| crystal | symmetry | case | theory | remark | ionization potential [eV] |
|---|---|---|---|---|---|
| RhSbO4 | P21/c | (010) surface, 6.9 Å film | r2SCAN+rVV10 | - | 6.38 |
| BiSbTe3 | P2_1/m, #11 | atomically thin sheet, 1 layer | HSE06@PBE | - | 5.35 |
| AlBa2SiP (010) | P2_1/m, #11 | 17.3 Å film | DFT-PBEsol | - | 3.01 |
| Pb2SeTe (010) | C2/m, #12 | 4.4 Å film | DFT (LDA) | - | 5.01 |
| HfWO4 | I41md | (110) surface, 9.6 Å film | mBEEF | - | 4.52 |
| AgZnInTe3 | Cm | (010) surface, 4.5 Å film | DFT (r2SCAN) | - | 5.34 |
| BeZnGe2As4 | I-42m | (100) surface, 11.1 Å film | HISS | - | 4.73 |
| CdSiN2 (110) | I-42d, #122 | 10.1 Å film | DFT-PBEsol | - | 5.69 |
| Cs4TeHI | I4mm | (100) surface, 5.6 Å film | DFT (r2SCAN) | - | 2.93 |
| In3Al2AsSb4 | C2 | (100) surface, 5.0 Å film | DFT (r2SCAN) | - | 4.88 |
| Cs4RhO4 | I4/m | (100) surface, 17.2 Å film | sX-LDA | not the ground state | 2.42 |
| In5NP3As (010) | Cm, #8 | 8.1 Å film | hybrid DFT (HSE06) | - | 5.71 |
| Sn2HfSe6 | - | atomically thin sheet | DFT (r2SCAN) | - | 6.47 |
| LaBrI2 | Cmcm, #63 | atomically thin sheet, 2 layers | rMS-RPBEl | - | 6.23 |
| BiSBr | P2_1/m, #11 | atomically thin sheet, 3 layers | HSE06+D3 | - | 6.98 |
| CdMgS2 (11-20) | R3m, #160 | 6.1 Å film | DFT (r2SCAN) | - | 6.24 |
| ScLaO3 (11-20) | P-6m2, #187 | 17.8 Å film | DFT-PBEsol | - | 4.86 |
| Sr3SiO | Pnma | (100) surface, 10.6 Å film | DFT-PBEsol | - | 1.88 |
| MgCdZn3Te5 | Imm2 | (100) surface, 8.8 Å film | MS2 | - | 5.44 |
| HfZrS4 | - | sheet | DFT (r2SCAN) | - | 6.78 |
| AuAsO4 (100) | I-4, #82 | 9.0 Å film | r2SCAN+D3(BJ) | - | 8.26 |
| LuScO3 | P63/mmc | (11-20) surface, 3.5 Å film | DFT (r2SCAN) | - | 5.83 |
| Cu2Ca2AsSb (11-20) | P-6m2, #187 | 8.6 Å film | hybrid DFT (HSE06) | - | 4.22 |
| ZnMgSi2O6 (001) | C2/c, #15 | 5.0 Å film | DFT (r2SCAN) | - | 6.21 |
| BaCaPb | P4/nmm | (101) surface, 8.9 Å film | rev-vdW-DF2 | - | 3.63 |
| GaInSe2 | C2/m, #12 | atomically thin sheet, 2 layers | SCAN+rVV10 | - | 5.83 |
| Ge2Si3 (110) | C2/c, #15 | 14.0 Å film, hydrogen-capped | DFT (LDA) | - | 4.70 |
| SrRbSb (101) | P4/nmm, #129 | 9.3 Å film | DFT-PBEsol | - | 2.80 |
| InZnCsP2 (100) | C2/m, #12 | 13.3 Å film | DFT-PBEsol | - | 3.64 |
| MgZnS2 | P3m1 | (11-20) surface, 3.9 Å film | HSE12 | - | 7.45 |
| NiAs-type MgTe (11-20) | P6_3/mmc, #194 | 8.4 Å film | hybrid DFT (HSE06) | - | 6.31 |
| Cs2NaFeH6 | P-3m1 | (11-20) surface, 12.3 Å film | hybrid DFT (HSE06) | - | 3.61 |